r²SCAN run on VBO4 [I-4, tetragonal] finished: ΔE_f = -2.49 eV/atom
r²SCAN run on LaIn2Sn [P4/mmm] finished: ΔE_f = -0.60 eV/atom
GGA-PBEsol run on Ca3SiBr3 [Pm-3m, cubic] finished: ΔE_f = -1.39 eV/atom
r2SCAN+rVV10 run on AgAsSe [P-3m1, trigonal] finished: ΔE_f = 0.00 eV/atom
r2SCAN+rVV10 run on sodium nitride [R-3m, rhombohedral] finished: ΔE_f = -0.04 eV/atom
r²SCAN run on Pb2LiKTe3 [R3m, rhombohedral] finished: ΔE_f = -0.81 eV/atom
r²SCAN run on Co2GeO6 [C2/m, monoclinic] finished: ΔE_f = -1.30 eV/atom
r²SCAN run on Ni2La2I [P6_3/mmc, hexagonal] finished: ΔE_f = -0.77 eV/atom
r²SCAN run on AgRhGeO4 [Pnma] finished: ΔE_f = -1.10 eV/atom
r2SCAN+rVV10 run on Cs3RbKI5 [R3m] finished: ΔE_f = -1.74 eV/atom
r2SCAN+rVV10 run on BaAgGa [P-6m2] finished: ΔE_f = -0.34 eV/atom
GGA-PBE run on AgTcTi2 [P4/mmm, tetragonal] finished: ΔE_f = -0.27 eV/atom
r²SCAN run on AuNbB [Cmcm, orthorhombic] finished: ΔE_f = -0.50 eV/atom
r2SCAN+rVV10 run on Hg2AsF3 [R-3m] finished: ΔE_f = -1.40 eV/atom
r2SCAN+rVV10 run on HgBaCs2Sb2 [Pmc2_1, orthorhombic] finished: ΔE_f = -0.75 eV/atom
r²SCAN run on MnP-type ruthenium monophosphide finished: ΔE_f = -0.63 eV/atom